Task: estimate the rev-vdW-DF2 result for the reaction CH2C(CH2)NH2* → CH2C(CH2)NH* + H* on Al/Cu-terminated η2-CuAl(001) (axes b < c < a) (remark: not checked against measurements).
Answer: reaction energy for separately adsorbed reactants and products -0.38 eV

Task: estimate the r2SCAN result for an O atom (bonded to 4 In; 3.53 Å from the defect) at an O vacancy holding two H (charge +2; as one H on metal and a hydroxyl; the missing O was bonded to 3 In and 1 Ga; nearest metals Ga at 2.0 Å, In at 2.1 Å, In at 2.2 Å, In at 2.4 Å and In at 3.6 Å) in amorphous In-Ga-O with In:Ga = 3:1 (remark: not checked against measurements; a learned potential made the glass; without the cell's charged background, about 0.2 eV higher per unit of positive charge; with the core hole its sign may differ).
Answer: O 1s XPS binding energy shift (initial-state approximation) referenced to the mean of all O sites in the defect-free film 0.13 eV and change in the atom's initial-state O 1s binding energy on introducing the defect 0.35 eV

Q: What does DD-PBE0 on HSE06 geometries give for Sc on Zr's site in monoclinic ZrO2 [P21/c] (charge 0, spin 1/2, about C1 symmetry, nucleus: O with 2 Zr at 2.02 to 2.13 Å and 1 Sc at 2.06 Å, 2.79 Å from the atom with the most spin) (remark: a lower, rearranged state exists)?
A: The a_iso(¹⁷O) is -4.82 MHz, the uniaxial hyperfine constant b of the oxygen-17 nucleus (A∥ = a + 2b) is -5.37 MHz, the ¹⁷O quadrupole coupling constant is 0.63 MHz and the net spin within the atom's Voronoi cell is 0.030 electrons.

Q: What does r2SCAN give for Na diffusion by exchange with a vacancy in niobium nitride Nb4N3 [I4/mmm] (on the Nb sublattice, in a pair with one Nb vacancy) (remark: not checked against measurements; activation energies built on it missed their lab check)?
A: The in-plane migration barrier, (001) plane is 3.65 eV, the upper limit on the migration energy for diffusion in all three dimensions is 4.79 eV and the highest transition-state energy among the impurity hops, referenced to the ground-state impurity–vacancy complex is 2.56 eV.